formula & space group & system & theory & remark & result \\
\hline
orthorhombic CoMgAs & Pnma & - & HSE06 & - & density of states within about 0.4 eV of the Fermi level 0.425 states/eV per atom \\
tetragonal Zn$_{4}$LaMg$_{2}$ & I4/mmm & - & HSE06 & - & density of states within about 0.4 eV of the Fermi level 0.382 states/eV per atom \\
tetragonal CuPdHf$_{4}$ & P4/mmm & - & AM05 & - & density of states within about 0.4 eV of the Fermi level 0.662 states/eV per atom \\
Sc3Mn2PdGe3 & Amm2 & neutral Sc vacancy (site 1 of 2), 36-atom cell & r2SCAN & not the ground state & density of states within about 0.4 eV of the Fermi level 0.514 states/eV per atom; spin polarisation near the Fermi level -7.93 %; net spin moment of the cell 29.52 μB; largest spin moment on one atom 3.798 μB \\
tetragonal MoZr$_{5}$ & P4/mmm & Mn on the Zr site (next to 4 Mo and 9 Zr), 1 in 20 & HSE06 & doubtful: the cells may differ in a second way, such as a distortion that only some of them made, so their differences needn't come from the stated change & density of states within about 0.4 eV of the Fermi level 0.903 states/eV per atom \\
trigonal MoTiSiC$_{3}$ & P3m1 & neutral Ti monovacancy (site 2 of 2), 48-atom cell & PBEsol & - & density of states within about 0.4 eV of the Fermi level 0.239 states/eV per atom \\
hexagonal Cu$_{2}$Pt$_{3}$Ca & P6/mmm & neutral Cu monovacancy, 36-atom cell & r2SCAN & - & density of states within about 0.4 eV of the Fermi level 0.558 states/eV per atom \\
monoclinic Al$_{3}$Ni$_{3}$PtCo & Pm & - & PBEsol & - & density of states within about 0.4 eV of the Fermi level 0.621 states/eV per atom \\
monoclinic SnNi$_{8}$Mg$_{3}$ & Cm & neutral Mg monovacancy (next to 4 Mg and 12 Ni), 36-atom cell & HISS & - & density of states within about 0.4 eV of the Fermi level 0.518 states/eV per atom \\
NiAs-type aluminum arsenide & - & Co on the Al site, 1 in 18 & r2SCAN & - & density of states within about 0.4 eV of the Fermi level 0.194 states/eV per atom \\
Ti5VN3 & Cmmm & S substituting for N (site 4 of 4), 1 in 12 & vdW-DF-cx & - & density of states within about 0.4 eV of the Fermi level 0.596 states/eV per atom \\
tetragonal Pd$_{9}$Zr$_{2}$Ge & P4/mmm & neutral Ge-on-Pd antisite (site 2 of 4), 24-atom cell & r2SCAN & - & density of states within about 0.4 eV of the Fermi level 0.486 states/eV per atom \\